Simulation summary

| crystal | space group | system | method | remark | result |
|---|---|---|---|---|---|
| ScMnNi4 | F-43m, No. 216 | - | DFT-r2SCAN | - | shear modulus 77 GPa; Young's modulus 199 GPa |
| Cr3Pd | Pm-3n, No. 223 | - | DFT-r2SCAN | - | density 7.57 g/cm³; cohesive energy 3.55 eV/atom; states at Fermi level 1.003 per eV per atom |
| InTaF8 | P2_1/c, No. 14 | - | r²SCAN+rVV10 | - | volume 15.7 Å³/atom |
| Ta4SnAs5 | C2/m | - | r²SCAN+rVV10 | - | formation energy -0.52 eV/atom |
| Pd2O3 | P2/m, No. 10 | ISPIN = 1 | DFT-r2SCAN | - | formation energy -0.50 eV/atom |
| pyrochlore Y2V2O7 | - | - | r²SCAN+U | - | magnetic moment 0.18 μB/atom |
| Ru3O4 | P2_1/c, No. 14 | - | DFT-r2SCAN | - | largest atomic moment 0.74 μB; magnetisation 0.00 T; size of the spin polarisation at Fermi level 0.00 %; lead of parallel spins over the best other order -24 meV per magnetic atom |
| La2CoSb3 | P6_3/mmc, No. 194 | - | r²SCAN+rVV10 | the magnetic order is undecided | largest atomic moment 0.43 μB; magnetisation 0.02 T; size of the spin polarisation at Fermi level 70 %; lead of parallel spins over the best other order 2 meV per magnetic atom |
| FeBSe3 | Pmm2, No. 25 | - | r²SCAN+rVV10 | - | density 5.28 g/cm³; energy above competing phases 186 meV/atom; cohesive energy 3.98 eV/atom; states at Fermi level 0.15 per eV per atom |
| BaZn2S3 | Pbcn | - | DFT-r2SCAN | - | density 4.10 g/cm³; energy above competing phases 66 meV/atom; cohesive energy 3.71 eV/atom |
| Ni5Zn | P-62m, No. 189 | - | DFT-r2SCAN | - | calculated band gap 0.00 eV |
| Cr3SnS3 | Cm, No. 8 | - | DFT-r2SCAN | - | calculated band gap 0.00 eV |